DFT results

With PBEsol, at the ground state's structure, we obtain for GdPS4 (space group I41/acd, tetragonal) an estimated depth of the Ce³⁺ 5d level below the conduction band edge of 0.40 eV.
With PBEsol, at the ground state's structure, we obtain for NaLiCa2Lu2Si2O8F4 (space group Fdd2) an estimated depth of the Ce³⁺ 5d level below the conduction band edge of 1.31 eV.
Calculations on CaAlSiN3 (space group Cc) with r²SCAN+U, at the ground state's structure yield an estimated depth of the Ce³⁺ 5d level below the conduction band edge of 1.00 eV.
With r²SCAN+U, at the ground state's structure, we obtain for CaAl2S4 (space group Fddd) an estimated depth of the Ce³⁺ 5d level below the conduction band edge of 1.48 eV.
With PBEsol, at the ground state's structure, we obtain for CaAlBO4 (space group Pnma, orthorhombic) an estimated depth of the Ce³⁺ 5d level below the conduction band edge of 1.14 eV.
With r²SCAN+U, at the ground state's structure, we obtain for Y2NF3 (space group I-42d, tetragonal) an estimated depth of the Ce³⁺ 5d level below the conduction band edge of 0.42 eV.
Calculations on YAG (Y3Al5O12) (space group Ia-3d, cubic) with r²SCAN+U, at the ground state's structure yield an estimated depth of the Ce³⁺ 5d level below the conduction band edge of 0.67 eV.
Calculations on GdAlO3 (space group P63/mmc, hexagonal) with PBEsol, at the ground state's structure yield an estimated depth of the Ce³⁺ 5d level below the conduction band edge of -0.37 eV.
With r²SCAN+U, at the ground state's structure, we obtain for La3Sc2Al3O12 (space group Ia-3d) an estimated depth of the Ce³⁺ 5d level below the conduction band edge of 0.24 eV.
Calculations on K3YH6 (space group P21/c, monoclinic) with PBEsol, at the ground state's structure yield an estimated depth of the Ce³⁺ 5d level below the conduction band edge of 0.88 eV.
Calculations on LaCl3 (space group Cmcm, orthorhombic) with r²SCAN+U, at the ground state's structure yield an estimated depth of the Ce³⁺ 5d level below the conduction band edge of 0.34 eV.
Calculations on KGd3O2NI3 (space group C2/m) (site: Gd3) with PBEsol, at the ground state's structure yield an estimated depth of the Ce³⁺ 5d level below the conduction band edge of 0.15 eV.
With r²SCAN+U, at the ground state's structure, we obtain for Ba2Sr3Ca(BO3)4 (space group P2/m, monoclinic) an estimated depth of the Ce³⁺ 5d level below the conduction band edge of 0.58 eV.
With PBEsol, at the ground state's structure, we obtain for Y2SiO4S (space group Pbcm, orthorhombic) an estimated depth of the Ce³⁺ 5d level below the conduction band edge of 0.65 eV.
With r²SCAN+U, at the ground state's structure, we obtain for tetragonal SrHfO3 an estimated depth of the Ce³⁺ 5d level below the conduction band edge of 0.38 eV.
Calculations on CaYAlO4 (space group Pnma, orthorhombic) (site: Ca) with PBEsol, at the ground state's structure yield an estimated depth of the Ce³⁺ 5d level below the conduction band edge of 0.80 eV.